DFT results

SevenNet-l3i5 (machine-learned potential) run on HgGa2O2Se2 in P1, No. 1 finished: mean atomic volume = 21 A^3/atom
PET-MAD-S 1.6 (machine-learned potential) run on V2Sn in I4/mmm, No. 139, biaxial ε_∥ = +3%, (001) plane finished: E_strain = 19.62 meV per atom, average in-plane stress (tensile positive) = 6.220 GPa